First-principles data

Task: estimate the PBEsol ΔSCF on r²SCAN+rVV10 geometries result for a surface Hf atom (bonded to 6 O, and to Cl of the adsorbate; 1.0 Å below the adsorbate-free surface's top heavy atom) beside reacted MoO2Cl2 (split into ClMoO2 (on Hf and O) and Cl (on Hf)) on bare monoclinic HfO2(001) (coverage 0.95 per nm²) (remark: its lab check passed, but had no case like this; the surface is metastable, as it has a lower form; other products may be lower; less sure for a transition metal in a compound).
Answer: Hf 4f7/2 BE shift from the substrate signal -0.09 eV